Simulation summary

With PBEsol ΔSCF on r2SCAN+rVV10 geometries, we obtain for a surface Hf atom (bonded to 6 O, and to N of the adsorbate; 1.7 Å below the adsorbate-free surface's top heavy atom) beside the adsorbed product of the step O-H* + O-Hf(NEtMe)3* → (O)2Hf(NEtMe)2* + HNEtMe (earlier: Hf(NEtMe)4 binds at O-H and loses NEtMe as HNEtMe) on hydroxylated m-HfO2(-111) with terminal and bridging OH coverages of 2.3 and 2.3 nm⁻² (coverage 0.76 per nm²) (remark: its lab check passed, but had no case like this; the product may have lower forms; less sure for a transition metal in a compound) a binding energy offset of the hafnium 4f7/2 photoemission peak from the substrate's own peak of -0.01 eV.